First-principles data

Within HSE06 on r2SCAN geometries, a Zn atom (bonded to 4 O; 3.64 Å from the defect) at an O vacancy holding one H (charge +1; as H on metal; the missing O was bonded to 4 In; nearest metals In at 2.0 Å, In at 2.3 Å, In at 2.5 Å, In at 2.7 Å and In at 3.6 Å) in amorphous oxide with a metal composition of In:Ga:Zn = 2:1:1 (remark: such values missed their lab check; a learned potential made the glass) is found to have a quadrupole coupling C_Q of ⁶⁷Zn of -15.7 MHz.

the aqueous SiH(SiH3)2-H + H2O reaction (Si-H cleavage, Si cluster model) (pure water, 3 explicit water molecules added, via the associative pathway) was studied in DLPNO-CCSD(T)/CBS//B3LYP-D4 plus ωB97M-V/SMD solvation (remark: this method missed its lab check), where its Gibbs energy of the reactant complex relative to the separated reactants (25 °C) equals 24.8 kJ/mol, its Gibbs energy of the intermediate relative to the separated reactants (adduct, 25 °C) equals 139.5 kJ/mol, its Gibbs energy of the second transition state relative to the separated reactants (Si-H breaks and 2 H transfers, 25 °C) equals 145.0 kJ/mol and its Gibbs energy of the product complex relative to the separated reactants (25 °C) equals -21.0 kJ/mol.

Within ωB97M-V//ωB97X-D3(BJ), the gas-phase dissociation SnHBr2⁺ → SnHBr + Br⁺ (remark: not checked against measurements) is found to have a dissociation energy at 0 K of 5.62 eV.

A free-standing 2.95 nm thick (110) film of RuAl (Pm-3m) (14 atomic layers, with 7.9 O atoms/nm² adsorbed in an ordered layer on the top face, 300 K, current along [001], by projection on atomic spheres) was studied in r2SCAN (remark: magnetic here, unlike the bulk, perhaps spuriously; functionals differ widely on its moments), where its share of the ballistic conductance carried by surface states (over 75% of their weight within 5 Å of the surface) equals 3 %.

Within HSE06, vacancy-mediated sodium diffusion on the magnesium sublattice in MgO (magnesium oxide) (path: the lowest for long-range travel, charge -3) (remark: the pair may not be bound; a rival form or path lies close; not checked against measurements) is found to have a migration volume (positive if pressure raises the barrier) of 3.8 Å³, a slope of the migration barrier with tensile biaxial strain in the (001) plane (minimum over orientations) of -148 meV/%, a slope of the migration barrier with tensile biaxial strain in the (001) plane (maximum over orientations) of -6 meV/%, a slope of the migration barrier with tensile strain under uniaxial stress along [110] (minimum over orientations) of -163 meV/% and a slope of the migration barrier with tensile strain under uniaxial stress along [110] (maximum over orientations) of 22 meV/%.

Within r2SCAN, an H atom (neighbours In at 1.80 Å (which has 5 O), In at 2.25 Å (5 O), In at 2.35 Å (5 O); nearest O at 2.28 and 2.45 Å) at an O vacancy holding one H (charge -1; as H on metal; the missing O was bonded to 3 In and 1 Ga; nearest metals Ga at 1.5 Å, Zn at 1.9 Å, Ga at 2.2 Å, Zn at 3.2 Å and Ga at 3.3 Å) in am-InGaZnO4 (remark: such values missed their lab check, which had only other elements; a learned potential made the glass; metals trap two of the electrons, and in HSE06 such forms are almost never as stable as charge +1) is found to have a quadrupole coupling C_Q of ²H of 0.041 MHz and a field-gradient asymmetry η of 0.13.

Within r2SCAN, an In atom (bonded to 5 O; 2.51 Å from the defect) at interstitial H (charge -1; as H on metal; nearest metals In at 1.8 Å, Zn at 1.9 Å, In at 2.5 Å, In at 2.8 Å and Zn at 2.8 Å) in amorphous oxide of In and Zn in the atomic ratio 1:1 (remark: not checked against measurements; a learned potential made the glass; usually not the lowest form at this charge; without the cell's charged background, about 0.2 eV higher per unit of positive charge; with the core hole its sign may differ) is found to have an initial-state In 1s binding-energy shift (relative to its element's mean in the defect-free film) of -0.48 eV and an initial-state In 1s binding-energy shift (relative to the same atom without the defect) of -0.23 eV.

CH3F on Rh(211) was studied in rev-vdW-DF2 (remark: this method missed its lab check on binding energies), where its harmonic free energy of adsorption at 10 Pa (200 °C) equals 0.66 eV, its harmonic free energy of adsorption at 10 Pa (300 °C) equals 0.86 eV and its harmonic free energy of adsorption at 10 Pa (400 °C) equals 1.05 eV.